| Compound | System | Functional | Remark | Total electron impact ionisation cross-section at 8 eV [Å²] | Total electron impact ionisation cross-section at 10 eV [Å²] | Total electron impact ionisation cross-section at 12 eV [Å²] | Total electron impact ionisation cross-section at 15 eV [Å²] | Total electron impact ionisation cross-section at 20 eV [Å²] | Total electron impact ionisation cross-section at 30 eV [Å²] |
|---|---|---|---|---|---|---|---|---|---|
| gaseous Ru(CO)3(PMe3) | name: tricarbonyl(trimethylphosphine)ruthenium | binary-encounter-Bethe (BEB) theory on Hartree-Fock orbitals with an ωB97M-V threshold | not checked against measurements; Hartree-Fock's electronic state may differ from DFT's | 0.145 | 0.746 | 1.77 | 3.56 | 8.03 | 15.9 |
| gaseous NbI4 | name: niobium tetraiodide | binary-encounter-Bethe (BEB) theory on Hartree-Fock orbitals with an ωB97M-V threshold | not checked against measurements; its ionization threshold is unsure; Hartree-Fock's electronic state may differ from DFT's | 0.0844 | 0.379 | 2.01 | 6.85 | 13.3 | 20.2 |
| gaseous Ta(NtBu)(OH) | name: (tert-butylimido)(hydroxo)tantalum | binary-encounter-Bethe (BEB) theory on Hartree-Fock orbitals with an ωB97M-V threshold | not checked against measurements; Hartree-Fock's electronic state may differ from DFT's; spin-contaminated | 0.478 | 1.26 | 2.29 | 4.13 | 8.26 | 14.1 |
| gaseous SnHEt2 | name: diethylhydridotin | binary-encounter-Bethe (BEB) theory on Hartree-Fock orbitals with an ωB97M-V threshold | not checked against measurements | 0.149 | 0.597 | 1.41 | 3.01 | 6.67 | 11.7 |